Computed values

RPBE gives B2H6 adsorbed on bare Ta(110) (coverage 0.81 per nm², reacted: split into 2 × BH2 (on Ta) and 2 × H (on Ta), 4 B-H bonds opened) a shortest bond from adsorbate B to surface Ta of 2.30 Å.